Calculated properties

crystal & space group & functional & result \\
\hline
Al₂CuAsSe₂ & I-4m2 & r²SCAN & electron mass (in the ab plane) 0.20 m_e; electron mass (along c) 0.39 m_e \\
La6NiRu2Cl3 & C2/m & r2SCAN+rVV10 & interband ε2 (0.5 eV) 15; interband ε2 (0.75 eV) 23; interband ε2 (1 eV) 15; interband ε2 (1.25 eV) 9.5; interband ε2 (1.5 eV) 11; interband ε2 (2 eV) 11 \\
Ca₃SrBa₂Te₆ & C2/m & r2SCAN+rVV10 & elastic constant (C46) -5.2 GPa \\
Ga₄IrRh₃La₂ & P-4m2 & r²SCAN & calculated band gap 0.00 eV \\
LaRbCs₂Cl₆ & C2/m & r2SCAN+rVV10 & distance to the next valence band 0.00 eV \\
IrPdSe₆ & P-1 & r2SCAN+rVV10 & gap slope with pressure -81.2 meV/GPa; calculated gap slope with log volume 2.45 eV; calculated least direct gap slope with log volume 2.15 eV; log moment slope with log volume 1.89; hydrostatic bulk modulus 30.1 GPa \\
RhTi₂Si₂ & C2/m & r²SCAN & states at the Fermi level 0.67 per eV per atom \\
SnW₃P₆O₂₄ & P1 & r2SCAN+U & energy above hull 5 meV/atom; density 4.35 g/cm³ \\